Task: estimate the GAM result for the neutral v_P defect (site 1 of 2) in orthorhombic As2In8P5Sb (Amm2) (relative to the pure elements, supercell of 32 atoms) (remark: doubtful: it includes the strain energy of another functional's geometry).
Answer: formation energy E_f 1.9 eV